Simulation summary

Calculations on wurtzite germanium carbide with r2SCAN yield a theoretical band-gap energy of 2.70 eV. With HSE06, we obtain for Li2Nb4O11 in R3c a theoretical band-gap energy of 4.78 eV.